Calculated properties

[DFT (r2SCAN)] Sr2Au3Zn2 [Cmcm]: states at Fermi level with spin-orbit coupling = 0.38 per eV per atom
[DFT (r2SCAN)] Hf6FeP2 [P-62m]: states at Fermi level with spin-orbit coupling = 0.65 per eV per atom, cohesive energy with spin-orbit coupling = 6.00 eV/atom
[DFT (r2SCAN)] monoclinic LaAuSi3 [P2/m]: states at Fermi level with spin-orbit coupling = 0.23 per eV per atom
[DFT (r2SCAN)] tetragonal Mn3Pt12Ag [P4/mmm]: states at Fermi level with spin-orbit coupling = 0.81 per eV per atom
[DFT (r2SCAN)] tetragonal La2IrPd3Ge4 [P4mm]: states at Fermi level with spin-orbit coupling = 0.54 per eV per atom
[DFT (r2SCAN)] tetragonal Zr2Pd2CuAuIn2 [P-4m2]: states at Fermi level with spin-orbit coupling = 0.39 per eV per atom
[r2SCAN+rVV10] tetragonal Ba2ScAg3Bi4 [P-4m2]: states at Fermi level with spin-orbit coupling = 0.48 per eV per atom
[DFT (r2SCAN)] rhombohedral Ca2Au2Zn15 [R-3m]: states at Fermi level with spin-orbit coupling = 0.31 per eV per atom
[DFT (r2SCAN)] La2PdPt3Ga4 [P-4m2]: states at Fermi level with spin-orbit coupling = 0.58 per eV per atom
[DFT (r2SCAN)] hexagonal La3Mg3PtAu2 [P-62m]: states at Fermi level with spin-orbit coupling = 0.79 per eV per atom
[DFT (r2SCAN)] Ba8NiAu3 [C222]: states at Fermi level with spin-orbit coupling = 0.74 per eV per atom
[DFT (r2SCAN)] rhombohedral CaAg9Sn2 [R-3m]: states at Fermi level with spin-orbit coupling = 0.34 per eV per atom
[DFT (r2SCAN)] monoclinic Sr8Sn2Ge [C2/m]: states at Fermi level with spin-orbit coupling = 0.35 per eV per atom
[DFT (r2SCAN)] HfPd4Al5 [P4/mmm]: states at Fermi level with spin-orbit coupling = 0.35 per eV per atom
[r2SCAN+rVV10] monoclinic CsInNpSe3 [P2_1/m]: states at Fermi level with spin-orbit coupling = 0.30 per eV per atom
[DFT (r2SCAN)] ThNpS2 [R-3m]: states at Fermi level with spin-orbit coupling = 0.60 per eV per atom
[DFT (r2SCAN)] cubic NbNi4Pt [F-43m]: states at Fermi level with spin-orbit coupling = 0.58 per eV per atom, cohesive energy with spin-orbit coupling = 5.32 eV/atom
[DFT (r2SCAN)] orthorhombic Ru5AuGa6 [Immm]: states at Fermi level with spin-orbit coupling = 0.29 per eV per atom
[DFT (r2SCAN)] Nb2MoIr [P4/mmm]: states at Fermi level with spin-orbit coupling = 0.68 per eV per atom
[DFT (r2SCAN)] dyscrasite (Ag3Sb) [Pmm2]: states at Fermi level with spin-orbit coupling = 0.28 per eV per atom
[DFT (r2SCAN)] orthorhombic RhPd14Pt [Amm2]: states at Fermi level with spin-orbit coupling = 1.28 per eV per atom
[DFT (r2SCAN)] Ta2C [P-31m]: states at Fermi level with spin-orbit coupling = 0.28 per eV per atom, cohesive energy with spin-orbit coupling = 8.20 eV/atom; vs observed: Ta2C (hexagonal): cohesive energy 8.58 eV per atom (atomization energy from thermochemical data at 298 K)
[DFT (r2SCAN)] tetragonal WFe14Al [P4/mmm]: states at Fermi level with spin-orbit coupling = 0.52 per eV per atom, cohesive energy with spin-orbit coupling = 4.74 eV/atom
[DFT (r2SCAN)] tetragonal LaAuGe3 [I4mm]: states at Fermi level with spin-orbit coupling = 0.40 per eV per atom